GGA-PBEsol gives CoPdB2 (Amm2) a cell volume per atom of 8.9 Å^3/atom. optB88-vdW gives MgYCu2 (P63/mmc) an electronic DOS in a window of about ±0.2 eV centered on the Fermi energy of 0.757 states/eV per atom. PET-OMat-S (machine-learned potential) predicts that BeCu2SnTe4 (I-4) has a lowest zone-center optical phonon frequency (negative if imaginary) of 55.68 cm^-1, an average κ_L at 300 K of 6.637 W m-1 K-1, a phonon thermal conductivity perpendicular to the c-axis at 300 K of 6.914 W m-1 K-1, a c-axis κ_lat at 300 K of 6.083 W m-1 K-1 and an orientation-averaged phonon thermal conductivity at 300 K for isotopically pure material of 6.787 W m-1 K-1. GGA-PBEsol gives ScBiS3 (R3c) (uniaxially strained by +0.8% along [1-100]) a strain energy per atom of 0.284 meV per atom and a uniaxial tensile stress (negative in compression) of 0.491 GPa.